the Bethe-Salpeter equation (on r²SCAN's bands) run on YNaP4O12 (C2/c, No. 15) finished: BSE binding energy of the lowest singlet exciton = 1.033 eV, ΔEST = 75.7 meV, f_osc (first bright exciton, optimal polarization) = 1.19 per nm³, total oscillator strength density of the lowest-lying bright exciton = 0.40 per nm³, E(first non-dark singlet) − E(S1) = 237 meV, first bright exciton energy above S1 = 475 meV
HSE06 run on Sr3GaSbO7 (I4mm) finished: ΔEf = -2.35 eV/atom
r2SCAN run on GaZnBa (P-6m2, No. 187) (remark: the magnetic order is undecided) finished: largest site-resolved magnetic moment = 0.05 Bohr magnetons, magnetization = 0.03 T, absolute value of the spin polarization at EF = 43 %
r2SCAN run on Fe6CoSi (R-3m) finished: modulus of elasticity in shear = 75 GPa, Young's modulus = 197 GPa
r²SCAN+rVV10 run on MoYN3 (C2/c, No. 15), (110) slab (remark: perhaps lowered by a distortion) finished: E_surf = 1.54 J/m2
r2SCAN run on Ga2InN3 (Cmc2_1, No. 36) finished: ΔEf = -0.46 eV/atom
Meep, on r²SCAN with the gap of HSE06 run on IrCaSr3O6 (R-3c, No. 167) finished: WGP extinction ratio at 248 nm = 5.3 dB, WGP transmission T (λ = 248 nm) = 79 %
HSE06 run on Mg2TeO5 (Cmcm, No. 63) finished: calculated band gap Eg = 4.31 eV
r²SCAN, with independent particles run on BiRhBa (C2/m, No. 12) finished: film extinction coefficient at 193 nm = 1.84, thin-film refractive index (n) at λ = 193 nm = 1.52, thickness needed to block 193 nm light to OD 3 = 59 nm
r2SCAN run on PtPa2 (Fmmm, No. 69), (011) slab finished: electron work function = 3.17 eV
r2SCAN run on Pd7Zr (P4/mmm, No. 123) finished: ρ_calc = 11.21 g/cc, ΔE vs. competing phases = 26 meV/atom, cohesive energy = 4.76 eV/atom, total density of states (TDOS) at EF = 0.85 per eV per atom
HSE06 run on CdMg4Te5 (I-4, No. 82) finished: net magnetic moment μ = 0.00 μ_B/atom
HSE06's form (at 50% exact exchange) with spin-orbit coupling run on Bi2Sb2Te3Se3 (R3m), plane: (1 0 1), donors: 5, acceptors: 5, bias: 0.3, share: 50 finished: calculated difference between the lowest direct and fundamental band gaps (E_dir − Eg) = 0.00 eV, DOS effective mass of electrons in the n region = 0.29 m0
HSE06, with a whole hole run on nitratine (NaNO3), element: N, hole: whole finished: position of the first maximum in the first derivative of the HSE06 N K-edge XAS spectrum = 404.0 eV, HSE06 position of the first N K-edge XANES peak = 404.3 eV, HSE06 σ_abs at the first N K-edge XAS peak = 6.489 Mb, HSE06 N K-edge XANES main peak position = 404.3 eV
r²SCAN+rVV10 run on Bi2CaO5 (Pbca, No. 61), (021) slab (remark: may be polar) finished: E_surf = 1.03 J/m2
r²SCAN, from the optical spectrum run on ZnCu2Zr3 (Fd-3m, No. 227) finished: plasma frequency of the conduction electrons = 2.33 eV
r2SCAN run on AlHg2AgTe4 (I-4, No. 82) finished: bulk elastic modulus = 43 GPa
HSE06+D3 run on CsSeH (R3m, No. 160) finished: volume per atom = 31.3 Å³ per atom
r2SCAN run on Li2CdO2 (P-3m1) finished: modulus of elasticity in shear = 56 GPa, Young's modulus = 143 GPa
r2SCAN run on Ga3Zn2Mg3 (Cmcm, No. 63), (131) slab finished: electron work function = 4.09 eV
strained cells' levels (r²SCAN, without spin-orbit coupling) run on GaInAg2O4 (P-3m1, No. 164) finished: valence-band deformation potential = 3.6 eV
r²SCAN+rVV10 run on Ti2NbPd (P4/mmm) finished: ρ_calc = 7.55 g/cc, ΔE vs. competing phases = 16 meV/atom, cohesive energy = 5.59 eV/atom, total density of states (TDOS) at EF = 0.77 per eV per atom
r2SCAN run on Rh3Y (P6_3/mmc, No. 194), (11-20) slab finished: electron work function = 3.89 eV
r²SCAN, quasi-harmonic to first order run on InCu2BSe4 (I-42m, No. 121) finished: coefficient of linear thermal expansion parallel to c at 300 K from DFT with the r2SCAN functional = 12.2 10⁻⁶/K